optB88-vdW//rev-vdW-DF2 gives CH₃N(CH)CH₃(a) → CH₃N(C)CH₃(a) + H(a) on the Ru(0001) facet (remark: the same calculation in rev-vdW-DF2 missed its lab check) a transition-state energy relative to the adsorbed reactant of 0.15 eV.
r2SCAN+rVV10//rev-vdW-DF2 gives the reaction cyclo[CH2CH2CH2CHCH]* → cyclo[CH2CH2CHCHCH]* + H* on Mo(110) (remark: the same calculation in rev-vdW-DF2 missed its lab check) a transition-state energy relative to the adsorbed reactant of 0.33 eV and a transition-state energy relative to the gas-phase reactant of -1.76 eV.